Computed values

Compound	Symmetry	Theory	Result	experimental value
CdZn5S4Te2	Cm	GLLB-SC	m_e* 0.16 m₀	-
ThGe2	Cmcm	DFT-r2SCAN	lattice parameter a 4.139 Å; lattice parameter b 17.16 Å; c-axis lattice parameter 3.984 Å; ρ 8.857 g/cm³; mean distance to the closest neighbouring atom 2.830 Å; minimum distance between any two atoms 2.546 Å	density 8.64 g/cm³ (ZrSi2 type, pycnometry)